Within r2SCAN shifted to the HSE06 gap + SOC, YSrTlCl$_{6}$ (space group P$\bar{3}$1c, No. 163) is found to have a photon energy hν at the 1 per micron onset of direct absorption of 5.10 eV, a calculated energy difference ΔE (absorption onset minus band gap) of 0.06 eV, a photon energy hν at the 10 per micron onset of direct absorption of 5.38 eV, a direct absorption coefficient at 589 nm of 0.00 per μm and an ideal solar cell efficiency for a 0.5 μm thick absorber with direct absorption only of 0.0 %.
MnZnTl$_{2}$Br$_{6}$ (space group I4, No. 79) was studied in r2SCAN+U+rVV10 shifted to the HSE06 gap, where its photon energy hν at the 1 per micron onset of direct absorption equals 3.84 eV, its calculated energy difference ΔE (absorption onset minus band gap) equals 0.51 eV, its photon energy hν at the 10 per micron onset of direct absorption equals 4.19 eV, its direct absorption coefficient at 589 nm equals 0.00 per μm and its ideal solar cell efficiency for a 0.5 μm thick absorber with direct absorption only equals 0.3 %.
Pb13O10Br6 (space group C2/c) was studied in r2SCAN shifted to the HSE06 gap, where its photon energy hν at the 1 per micron onset of direct absorption equals 3.07 eV, its calculated energy difference ΔE (absorption onset minus band gap) equals 0.12 eV, its photon energy hν at the 10 per micron onset of direct absorption equals 4.05 eV, its direct absorption coefficient at 589 nm equals 0.00 per μm and its ideal solar cell efficiency for a 0.5 μm thick absorber with direct absorption only equals 3.7 %.
MoCa$_{2}$O$_{4}$F (space group C2/m, No. 12) was studied in r2SCAN+U shifted to the HSE06 gap, where its photon energy hν at the 1 per micron onset of direct absorption equals 3.13 eV, its calculated energy difference ΔE (absorption onset minus band gap) equals 0.38 eV, its photon energy hν at the 10 per micron onset of direct absorption equals 3.44 eV, its direct absorption coefficient at 589 nm equals 0.00 per μm and its ideal solar cell efficiency for a 0.5 μm thick absorber with direct absorption only equals 3.7 %.